Task: estimate the one-shot HSE06 on r2SCAN+rVV10 orbitals and geometries result for a freestanding Hf0.5Zr0.5O2 membrane with (-111) faces and 6 cation layers, derived from the monoclinic P21/c polymorph (Hf and Zr in alternate planes, bare, doped with 1 Ce for Hf per 44 Å² cell, dopants in the outermost cation layer) (remark: not checked against measurements).
Answer: solution energy per Ce, taking up fluorite CeO2 and giving off monoclinic HfO2 -0.271 eV per Ce

Task: estimate the LDA on r2SCAN+rVV10 geometries result for a substrate-free ZrO2 film 6 cation layers thick, cut parallel to the (101) plane of the tetragonal P42/nmc crystal (indexed on a 3.6 × 3.6 × 5.2 Å cell, bare, doped with 1 Ce for Zr per 45 Å² cell, dopants in the outermost cation layer) (remark: not checked against measurements).
Answer: solution energy per Ce, taking up fluorite CeO2 and giving off monoclinic ZrO2 -0.686 eV per Ce and change in E_vac(dopant side) − E_vac(far side) due to doping -0.33 eV